Simulation summary

r²SCAN+rVV10 gives the ScFeC2(100) surface in No. 129 (8.3 Å film) a net moment of 0.5 μB per atom.
DFT-r2SCAN gives a neutral P-on-In antisite (site 4 of 4) in In8P5As2Sb in Amm2 (32-atom cell) a theoretical gap between filled and empty levels of 0.000 eV.
HSE12 predicts that Y3Au2Zn3 in No. 63 has a theoretical band gap of 0.0 eV.
MS1 predicts that a neutral In monovacancy (next to 4 P) in In2Ga3P4As in No. 8 (30-atom cell, from the pure elements) (remark: doubtful: it includes the strain energy of another functional's geometry) has a defect formation energy of 4.1 eV.
DFT-r2SCAN predicts that a Ga substitutional on Zn (8-fold site) in Ir2AuZn3 in No. 12 (1 in 12) has a lattice constant a of 4.239 Å, a lattice constant b of 12.75 Å, a lattice constant c of 3.139 Å, a mean distance from the doped site to its 8 nearest neighbours of 2.599 Å and a change in volume per atom of 0.431 %.
DFT-r2SCAN predicts that NdIrInAlGa3 in No. 69 (remark: not the ground state; doubtful: it includes the strain energy of another functional's geometry) has an energy of mixing from NdIrInGa4 and NdIrInAl4 in the P4/mmm structure of 6.396 meV/atom.
MACE-MPA-0 (machine-learned potential) gives YPt5Al2 in No. 139 (remark: without LO-TO splitting) a top optical phonon of 301 cm⁻¹.
DFT-HSE06 predicts that MgAlInSnO6 in No. 146 has a hole mass (harmonic mean over directions) of 2.218 m_e and an energy of mixing from MgIn2SnO6 and MgAl2SnO6 in the R3 structure of 13.19 meV/atom.
DFT-PBEsol gives a Ru substitutional on Ir in La3IrO7 in No. 63 (1 in 4) a density of states within about 0.4 eV of the Fermi level of 0.351 states/eV per atom, a spin polarisation near the Fermi level of -33.69 %, a net spin moment of the cell of 8.545 μB and a largest spin moment on one atom of 1.534 μB.
evGW0@r²SCAN predicts that Bi substituting for Te (site 1 of 3) in Sr6SeTe5 in C2/m (1 in 15) has a theoretical gap between filled and empty levels of 1.139 eV.
DFT-HSE06 predicts that Pb2MgGeSe3S in No. 25 has a theoretical band gap of 0.8 eV.
DFT (LDA) predicts that the PtSeTe(11-20) surface in No. 156 (7.9 Å film) has a work function of 5.3 eV.
DFT-r2SCAN predicts that a neutral H interstitial in Ir2NiCu2Al3 in No. 35 (32-atom cell) has a density of states within about 0.4 eV of the Fermi level of 0.463 states/eV per atom.
evGW0@r²SCAN predicts that a sheet of Sn3S4Se2 in R3 (1 layer) has a theoretical band gap of 3.1 eV.
DFT-PBEsol predicts that ZrMoN2 in No. 62 has a lowest optical phonon at the zone centre (negative if imaginary) of 114.0 cm⁻¹.
rVV10 gives NbSnTe2SSe in No. 6 a volume of 29 Å³ per atom.
DFT-r2SCAN gives Ti4Ag4Cu4Al3Ga in No. 215 a theoretical band gap of 0.0 eV.
PET-OMAD-S (machine-learned potential) predicts that a vanadium substitutional on Zr in AlB2-type zirconium diboride in No. 191 (1 in 8) has a substitution energy of 1.5 eV.
DFT-HSE06 gives RhCo2NiAg2 in P1 (remark: doubtful: it includes the strain energy of another functional's geometry) an energy of mixing from RhCo3Ag2 and RhNi3Ag2 in the Cm structure of -16.25 meV/atom.
DFT-HSE06 gives CuAgAu2Ga4O8 in C2/m a theoretical band gap of 1.6 eV.
DFT-PBEsol predicts that KNa2 in P63/mmc has a theoretical band gap of 0.0 eV.
mBEEF gives a neutral Ta monovacancy (site 1 of 3) in Ta5NbRu6 in No. 12 (24-atom cell) a density of states within about 0.4 eV of the Fermi level of 0.699 states/eV per atom.
DFT-r2SCAN predicts that a neutral Se monovacancy (site 4 of 8) in Cu4Ga3AlSe8 in No. 1 (32-atom cell, from the pure elements) (remark: doubtful: it includes the strain energy of another functional's geometry) has a defect formation energy of 3.1 eV.
r²SCAN+SOC predicts that a Ga substitutional on Ta in α-tantalum hemicarbide (5.56% Ga) has a density of states within about 0.4 eV of the Fermi level of 0.242 states/eV per atom.